| Formula | Case | Functional | Remark | Segregation energy from a substitutional site in bulk CoSi2 (negative if bound) (most stable site) [eV] |
|---|---|---|---|---|
| Ni substituting for Co at the Σ5 (310)[001] symmetric tilt grain boundary in fluorite CoSi2 | one solute atom per 0.89 nm² | RPBE | not checked against measurements | -0.14 |